Calculated properties

## BaSnF6 (R-3m), on the lattice of BaIrF6
r2SCAN results
remark: without LO-TO splitting
ω_max(Γ): 596 cm-1

## hcp Co (P6₃/mmc, hexagonal), +2% uniaxial strain parallel to [11̄00]
HSEsol results
remark: doubtful: the result may have an error that comes from the set-up or the analysis
lowest zone-centre optic mode frequency (negative when imaginary): -224.6 cm-1

## MgAl2O4 (Cmcm)
r2SCANh results
calculated lowest direct bandgap: 7.094 eV

## Ga1 O4 V1 (I4₁/a, tetragonal)
PBEsol results
elastic constant C33: 16.93 GPa
elastic constant C44: 23.15 GPa
Poisson's ratio νH in the Hill approximation: 0.256
polycrystalline P-wave velocity: 4.391 km s⁻¹
polycrystalline transverse sound velocity: 2.516 km s⁻¹
Debye characteristic temperature from elastic data: 360.7 K